Calculated properties

Q: What does DFT (PBEsol) give for Sc3GaB [Pm-3m]?
A: The rigidity modulus is 55 GPa and the Young's modulus is 135 GPa.

Task: estimate the DFT (r2SCAN) result for GaPb2SbSe5 [Pnma, orthorhombic].
Answer: rigidity modulus 10 GPa and Young's modulus 26 GPa

Q: What does r2SCAN+U give for Sn2FeSbO8 [Immm, orthorhombic]?
A: The rigidity modulus is 100 GPa and the Young's modulus is 259 GPa.

Q: What does DFT (r2SCAN) give for Zn2CuYb [Cmcm, orthorhombic]?
A: The rigidity modulus is 29 GPa and the Young's modulus is 76 GPa.

Q: What does DFT (r2SCAN) give for Be3Si2O7 [R32, rhombohedral]?
A: The rigidity modulus is 67 GPa and the Young's modulus is 164 GPa.

Task: estimate the DFT (r2SCAN) result for Al2CdS4 [Pc, monoclinic].
Answer: rigidity modulus 23 GPa and Young's modulus 57 GPa

Task: estimate the DFT (r2SCAN) result for Ag2Se [I4_132, cubic].
Answer: rigidity modulus 13 GPa and Young's modulus 36 GPa

Q: What does DFT (r2SCAN) give for AlZnGe5P3 [Imm2, orthorhombic]?
A: The rigidity modulus is 51 GPa and the Young's modulus is 127 GPa.

Q: What does DFT (r2SCAN) give for Al6Yb2SrBa6O18 [Pnnm, orthorhombic]?
A: The rigidity modulus is 52 GPa and the Young's modulus is 133 GPa.

Task: estimate the DFT (r2SCAN) result for MgMnVB2O6 [Pnn2, orthorhombic].
Answer: rigidity modulus 68 GPa and Young's modulus 177 GPa

Task: estimate the DFT (r2SCAN) result for Co2MgO4 [P4_122, tetragonal].
Answer: rigidity modulus 85 GPa and Young's modulus 223 GPa

Task: estimate the DFT (r2SCAN) result for GaGe6Sb [I-42m].
Answer: rigidity modulus 46 GPa and Young's modulus 111 GPa

Task: estimate the DFT (r2SCAN) result for alpha-SnSe [Pnma].
Answer: rigidity modulus 18 GPa and Young's modulus 43 GPa
In experiments on it, the shear modulus is 16 GPa (α) and the Young's modulus is 26.4 GPa (ultrasonic pulse echo).

Task: estimate the DFT (r2SCAN) result for Zn2GeSe4 [I-42m, tetragonal].
Answer: rigidity modulus 24 GPa and Young's modulus 60 GPa

Task: estimate the r2SCAN+U result for Mo2P2O11 [Cm, monoclinic].
Answer: rigidity modulus 35 GPa and Young's modulus 91 GPa

Q: What does r2SCAN+rVV10 give for MgSi2P2Cl2 [R-3m]?
A: The rigidity modulus is 23 GPa and the Young's modulus is 56 GPa.

Task: estimate the DFT (r2SCAN) result for Al2MgSiF12 [R-3, rhombohedral].
Answer: rigidity modulus 51 GPa and Young's modulus 113 GPa

Q: What does DFT (r2SCAN) give for SnIn2Sb2Te2 [R-3m, rhombohedral] (nonmagnetic calculation)?
A: The rigidity modulus is 24.2 GPa and the Young's modulus is 59.3 GPa.

Q: What does r2SCAN+U give for ordered Cs0.5Li0.5VSi2O6 [C2/m, monoclinic]?
A: The rigidity modulus is 46 GPa and the Young's modulus is 113 GPa.

Task: estimate the DFT (r2SCAN) result for Hf3TaNi2 [Fd-3m].
Answer: rigidity modulus 53 GPa and Young's modulus 144 GPa

Q: What does DFT (r2SCAN) give for rocksalt TlBr [Fm-3m, cubic]?
A: The rigidity modulus is 6 GPa and the Young's modulus is 18 GPa.
When TlBr (Pm-3m) is measured, the shear modulus is 8.8 GPa and the Young's modulus is 24 GPa.

Task: estimate the r2SCAN+U result for ordered Hf0.5Ti0.5O2 [I4_1/amd, tetragonal].
Answer: rigidity modulus 49 GPa and Young's modulus 137 GPa

Task: estimate the r2SCAN+U result for CaTi2O4-type Cr2MgO4.
Answer: rigidity modulus 105 GPa and Young's modulus 268 GPa

Task: estimate the r2SCAN+rVV10 result for Sn2Th2YS3 [I4/mmm, tetragonal].
Answer: rigidity modulus 56 GPa and Young's modulus 139 GPa

Q: What does DFT (r2SCAN) give for YTbSe2 [R-3m, rhombohedral]?
A: The rigidity modulus is 35 GPa and the Young's modulus is 91 GPa.

Task: estimate the r2SCAN+rVV10 result for In4MgP4Te [Imm2, orthorhombic].
Answer: rigidity modulus 27 GPa and Young's modulus 72 GPa

Q: What does DFT (r2SCAN) give for SnPbZn12Nd4Ge4 [Pmm2, orthorhombic]?
A: The rigidity modulus is 48 GPa and the Young's modulus is 119 GPa.

Task: estimate the r2SCAN+U result for GaIn2Cu3O6 [P6_3/mcm, hexagonal].
Answer: rigidity modulus 46 GPa and Young's modulus 124 GPa

Q: What does DFT (r2SCAN) give for AuMnLi [P4/nmm, tetragonal]?
A: The rigidity modulus is 21 GPa and the Young's modulus is 57 GPa.

Q: What does r2SCAN+rVV10 give for V2O5 [C2/m, monoclinic]?
A: The rigidity modulus is 30 GPa and the Young's modulus is 77 GPa.

Q: What does DFT (r2SCAN) give for NiP2 [Pbca, orthorhombic]?
A: The rigidity modulus is 114 GPa and the Young's modulus is 276 GPa.

Task: estimate the DFT (r2SCAN) result for Tc8V6Nb17O16 [I4/mmm, tetragonal].
Answer: rigidity modulus 144 GPa and Young's modulus 365 GPa